crystal & space group & method & result \\
\hline
Ni3PtGe2Si2 & Pm & AM05 & average volume per atom 13.3 A^3/atom \\
Fe2Ge & P63/mmc & PBE & density of states N(E) averaged over approximately E_F ± 0.2 eV 0.950 states/eV per atom; spin polarization near E_F -36.36 %; maximum local spin moment 2.303 μB \\